DFT (PBEsol) gives V2W3CN4 in P3m1 an enthalpy of formation of -0.75 eV/atom. DFT (r2SCAN) gives I₂LiTl in Cmcm a mean clamped-ion dielectric constant of 4.254 and a direction-averaged n(0) of 2.062.